formula  space group  case  theory  result
CuRh4 (10-11) surface  R-3m  4.6 Å film  HSE12s  electronic DOS in a window of about ±0.2 eV centered on the Fermi energy 0.779 states/eV per atom
IrSc2Mg  -  thin (110)-oriented layer, about 9 Å thick (on the ordered crystal's own axes), with Rh for the outermost Ir  DFT (PBEsol)  electronic DOS in a window of about ±0.2 eV centered on the Fermi energy 0.867 states/eV per atom
AuMg2Sr (110) surface  Cmcm  4.1 Å film  r2SCAN meta-GGA  electronic DOS in a window of about ±0.2 eV centered on the Fermi energy 0.560 states/eV per atom
Mo5W4 (110) surface  I4/mmm  6.7 Å film  DFT (PBEsol)  electronic DOS in a window of about ±0.2 eV centered on the Fermi energy 0.882 states/eV per atom
Zn5La4Ca  P4/mmm  -  r2SCAN+rVV10  electronic DOS in a window of about ±0.2 eV centered on the Fermi energy 0.852 states/eV per atom
Fe5As  Cmmm  -  HSE06 hybrid DFT  electronic DOS in a window of about ±0.2 eV centered on the Fermi energy 0.353 states/eV per atom; spin polarization around the Fermi energy -37.42 %; highest spin moment of any atom 2.963 Bohr magnetons
BaPdP  I41md  (100) surface, 6.6 Å film  r2SCAN+SOC  electronic DOS in a window of about ±0.2 eV centered on the Fermi energy 0.836 states/eV per atom
GaFeMn2  Fm-3m  -  DFT (PBEsol)  electronic DOS in a window of about ±0.2 eV centered on the Fermi energy 0.960 states/eV per atom; ⟨vF⟩ 1.492 10⁵ m/s; spin polarization around the Fermi energy 51.24 %; shear modulus (VRH average) 70.48 GPa; isotropic Young's modulus in the Voigt–Reuss–Hill (VRH) scheme 187.0 GPa; elastic stiffness constant C11 214.8 GPa
NiScP (001) surface  Pnma  3.5 Å film  DFT (PBEsol)  electronic DOS in a window of about ±0.2 eV centered on the Fermi energy 0.774 states/eV per atom
L12 InNi3 (311) surface  -  6.7 Å film  r2SCAN meta-GGA  electronic DOS in a window of about ±0.2 eV centered on the Fermi energy 0.814 states/eV per atom; spin polarization around the Fermi energy -50.90 %; highest spin moment of any atom 0.686 Bohr magnetons
InCuMg4 (100) surface  C2/c  7.6 Å film  r2SCAN meta-GGA  electronic DOS in a window of about ±0.2 eV centered on the Fermi energy 0.507 states/eV per atom
InAgAu2Y3Mg2 (110) surface  Amm2  5.8 Å film  r2SCAN+D3(BJ)-ATM+SOC  electronic DOS in a window of about ±0.2 eV centered on the Fermi energy 0.775 states/eV per atom